Q: What does DFT-PBEsol give for the (10-11) surface of CaTiO3 [R-3] (4.4 Å film)?
A: The electron affinity is 1.54 eV.

Q: What does optB86b-vdW give for a free-standing 2D crystal of WSeTe [Pmmn, orthorhombic] (1 layer)?
A: The electron affinity is 3.83 eV.

Task: estimate the DFT-HSE06 result for a (010)-oriented surface of Mg2CdTe3 [Cc, monoclinic] (6.8 Å film).
Answer: electron affinity 3.24 eV

Q: What does DFT-r2SCAN give for a Cl-on-S substitution (Cl_S) in a sheet of SrS2O6 (12.5% Cl)?
A: The electron affinity is 4.70 eV.

Q: What does DFT-HSE06 give for a (11-20)-oriented surface of BiGaTeO6 [P312, trigonal] (10.4 Å film)?
A: The electron affinity is 4.25 eV.

Task: estimate the DFT (LDA) result for the (100) surface of Ca4ZnO5 [I4] (11.0 Å film).
Answer: electron affinity 1.97 eV

Q: What does MVS give for a (11-20)-oriented surface of CdZn2S2Se [R3m, rhombohedral] (7.9 Å film)?
A: The electron affinity is 3.41 eV.

Task: estimate the r2SCAN+rVV10 result for the (010) surface of Pb3SSeTe [P21/m] (8.7 Å film).
Answer: electron affinity 3.53 eV

Task: estimate the HISS result for a (11-20)-oriented surface of CaZnPH [P6_3mc, hexagonal] (9.9 Å film).
Answer: electron affinity 2.51 eV

Task: estimate the DFT (LDA) result for a (010)-oriented surface of ordered In0.25Al0.75As0.25Sb0.75 [Cm, monoclinic] (10.8 Å film).
Answer: electron affinity 4.38 eV

Task: estimate the DFT-r2SCAN result for a free-standing 2D crystal of ZrSeTe [P2_1/m, monoclinic] (1 layer).
Answer: electron affinity 5.01 eV

Q: What does PBEsol+D3(BJ) give for a (010)-oriented surface of ordered Cd0.5Hg0.5S [Pmc2_1, orthorhombic] (7.2 Å film)?
A: The electron affinity is 4.81 eV.